Computed values

P63/mmc Zr(10-10)/Ia-3 Sc2O3(100) Schottky contact / r2SCAN+rVV10 with HSE06 band edges (remark: this method failed a lab check: a barrier's change between two metals on one substrate) / electron barrier: 1.04 eV / hole barrier: 4.64 eV